With PET-OMat-S (machine-learned potential), we obtain for a 2D slab of niobium selenide NbSe₂ (in-plane ε_xx = ε_yy = -0.5%) an energy relative to the unstrained cell of 0.508 meV/atom and a mean in-plane stress, positive in tension of -0.477 N/m. With MACE-MPA-0 (machine-learned potential), we obtain for the indium gallium aluminum phosphide InGaAlP₃ (Imm2) (+1% (001) biaxial strain) an energy relative to the unstrained cell of 1.526 meV/atom and a mean in-plane stress, positive in tension of 1.071 GPa. Calculations on W2GeSi3 (Amm2) (-0.75% biaxial strain in the (001) plane) with MACE-MPA-0 (machine-learned potential) yield an energy relative to the unstrained cell of 2.975 meV/atom and a mean in-plane stress, positive in tension of -4.635 GPa. Calculations on CoAuSe4 (P21/c) (-1% biaxial strain in the (001) plane) with PET-MAD-S 1.6 (machine-learned potential) yield an energy relative to the unstrained cell of 1.837 meV/atom and a mean in-plane stress, positive in tension of -1.514 GPa. With r2SCAN+SOC, we obtain for the zirconium oxide ZrO₂ (P4₂/nmc) (-1.5% (001) biaxial strain) an energy relative to the unstrained cell of 9.392 meV/atom and a mean in-plane stress, positive in tension of -9.056 GPa. Calculations on the cesium yttrium cadmium selenide CsYCdSe₃ (Cmcm) (-2% (010) biaxial strain) with PET-OMAD-S (machine-learned potential) yield an energy relative to the unstrained cell of 5.555 meV/atom and a mean in-plane stress, positive in tension of -1.500 GPa. With DFT (PBEsol), we obtain for 4H-SiC (P63mc) (-3% biaxial strain in the (0001) plane) an energy relative to the unstrained cell of 37.27 meV/atom and a mean in-plane stress, positive in tension of -20.25 GPa. Calculations on ordered In₀.₇₅Al₀.₂₅P₀.₅Sb₀.₅ (R3m) (+1% uniaxial deformation along [11-20]) with DFT (r2SCAN) yield an energy relative to the unstrained cell of 0.409 meV/atom and a uniaxial stress, positive in tension of 0.581 GPa. Calculations on ordered CdSe₀.₅Te₀.₅ (Cm) (+1% (001) biaxial strain) with bond-order (force field) yield an energy relative to the unstrained cell of 1.550 meV/atom and a mean in-plane stress, positive in tension of 0.755 GPa. With DFT (PBEsol), we obtain for the silver aluminum oxide AgAlO₂ (P6₃/mmc) (+4.5% biaxial strain in (0001), no Poisson relaxation) an energy relative to the unstrained cell of 46.65 meV/atom and a mean in-plane stress, positive in tension of 13.99 GPa. Calculations on Fe7Co (Im-3m) (+1% biaxial strain in the (001) plane) with EAM (force field) yield an energy relative to the unstrained cell of 1.381 meV/atom and a mean in-plane stress, positive in tension of 1.908 GPa. Calculations on LaLuY2O6 (P3m1) (-1.5% biaxial strain in the (0001) plane) with PW91 (remark: doubtful: it includes the strain energy of another functional's geometry) yield an energy relative to the unstrained cell of 8.607 meV/atom. With DFT (PBEsol), we obtain for ordered In₀.₅Ga₀.₅P₀.₂₅As₀.₅Sb₀.₂₅ (Pmm2) (uniaxial [001] strain of +1.6%, laterally clamped) an energy relative to the unstrained cell of 1.699 meV/atom and a uniaxial stress, positive in tension of 1.381 GPa. Calculations on the barium titanium tin oxide Ba₂TiSnO₆ (P4/mmm) (-3% (110) biaxial strain) with rigid-ion Morse (force field) yield an energy relative to the unstrained cell of 20.71 meV/atom and a mean in-plane stress, positive in tension of -8.694 GPa. With DFT (r2SCAN), we obtain for the lanthanum platinum boride LaPt₃B (P6/mmm) (-1.6% (0001) biaxial strain) (remark: doubtful) an energy relative to the unstrained cell of 10.07 meV/atom. With optB88-vdW, we obtain for the Pt-Cd-Zn compound PtCd₂Zn (P4/mmm) (+2% uniaxial deformation along [001]) (remark: doubtful) an energy relative to the unstrained cell of 1.874 meV/atom.